monoclinic TlCr$_3$V$_2$Se$_8$ in C2/m by r2SCAN → crystal density 6.07 g cm⁻³, E$_{hull}$ (compound itself excluded from the hull) 14 meV per atom, crystal binding energy relative to isolated atoms 3.87 eV atom⁻¹, density of states at the Fermi level 0.18 per eV per atom
Sc5MnSi4 in C2/m by PBE → crystal density 3.59 g cm⁻³, E$_{hull}$ (compound itself excluded from the hull) 58 meV per atom, crystal binding energy relative to isolated atoms 4.96 eV atom⁻¹, density of states at the Fermi level 0.73 per eV per atom
monoclinic ordered Hf$_{0.5}$Ti$_{0.5}$Mn$_2$Rh$_3$ in C2/m by PBE → crystal density 9.94 g cm⁻³, E$_{hull}$ (compound itself excluded from the hull) 18 meV per atom, crystal binding energy relative to isolated atoms 5.60 eV atom⁻¹, density of states at the Fermi level 0.28 per eV per atom
tetragonal Li$_4$HgAs$_2$Se$_8$ in P$\bar{4}$ by r2SCAN → crystal density 4.48 g cm⁻³, E$_{hull}$ (compound itself excluded from the hull) 34 meV per atom, crystal binding energy relative to isolated atoms 2.81 eV atom⁻¹
Hf2Be4O in P-6m2 by r2SCAN → crystal density 8.25 g cm⁻³, E$_{hull}$ (compound itself excluded from the hull) 186 meV per atom, crystal binding energy relative to isolated atoms 5.20 eV atom⁻¹, density of states at the Fermi level 0.19 per eV per atom
orthorhombic ordered Cs$_{0.75}$Li$_{0.25}$Sn in Cmcm by r2SCAN → crystal density 4.40 g cm⁻³, crystal binding energy relative to isolated atoms 2.50 eV atom⁻¹
orthorhombic RbP$_4$N$_7$ in Pnma by r²SCAN+rVV10 → crystal density 3.59 g cm⁻³, E$_{hull}$ (compound itself excluded from the hull) -45 meV per atom, crystal binding energy relative to isolated atoms 4.75 eV atom⁻¹
orthorhombic Mg$_2$NbNi$_3$Sb$_3$ in Imm2 by r2SCAN → crystal density 6.98 g cm⁻³, E$_{hull}$ (compound itself excluded from the hull) -96 meV per atom, crystal binding energy relative to isolated atoms 3.99 eV atom⁻¹
Dy2ScS3 in I4/mmm by PBEsol → crystal density 6.70 g cm⁻³, density of states at the Fermi level 0.47 per eV per atom
tetragonal NaGaSn$_2$S$_6$ in I$\bar{4}$2d by r2SCAN → crystal density 3.18 g cm⁻³, E$_{hull}$ (compound itself excluded from the hull) 52 meV per atom, crystal binding energy relative to isolated atoms 3.51 eV atom⁻¹
monoclinic Ag$_2$Se$_7$S$_8$ in C2 by PBE → crystal density 3.74 g cm⁻³, E$_{hull}$ (compound itself excluded from the hull) 93 meV per atom, crystal binding energy relative to isolated atoms 2.74 eV atom⁻¹
ThIrPdPt in Pmmm by r2SCAN → crystal density 16.56 g cm⁻³, E$_{hull}$ (compound itself excluded from the hull) 59 meV per atom, crystal binding energy relative to isolated atoms 6.61 eV atom⁻¹, density of states at the Fermi level 0.50 per eV per atom
trigonal Li$_2$AuBi in P$\bar{3}$m1 by r2SCAN → crystal density 8.35 g cm⁻³, crystal binding energy relative to isolated atoms 2.66 eV atom⁻¹, density of states at the Fermi level 0.185 per eV per atom
Ba2SrY4O9 in R3 by r2SCAN → crystal density 5.37 g cm⁻³, E$_{hull}$ (compound itself excluded from the hull) 24 meV per atom, crystal binding energy relative to isolated atoms 6.48 eV atom⁻¹
rhombohedral KCaCl$_3$ in R3c by r²SCAN+rVV10 → crystal density 2.14 g cm⁻³, crystal binding energy relative to isolated atoms 4.03 eV atom⁻¹ [experimental value: KCaCl3 (chlorocalcite (orthorhombic), Pnma): density 2.16 g/cm³]
tetragonal TiSi$_2$O$_6$ in I$\bar{4}$2d by r2SCAN → crystal density 2.08 g cm⁻³, E$_{hull}$ (compound itself excluded from the hull) 74 meV per atom, crystal binding energy relative to isolated atoms 6.50 eV atom⁻¹